First-principles data

At the ωB97M-V//ωB97X-D3(BJ) level, gaseous CF3CHFCHF2 (name: 1,1,1,2,3,3-hexafluoropropane) (remark: unsure, as CCSD(T) disagrees) shows a vertical ionization energy of 12.91 eV.
At the r²SCAN on HSE06 geometries level, a gallium monovacancy (VGa) in InGaZnO$_{4}$ (P2/m) (Ga and Zn ordered in rows, charge 0, spin 1/2, about C1 symmetry, nucleus: In with 6 O at 2.13 to 2.22 Å, 4.74 Å from the atom with the most spin) (remark: the state is in doubt; the sign means little, as η is near 1) shows a quadrupole coupling eQVzz/h of ¹¹⁵In of 142 MHz.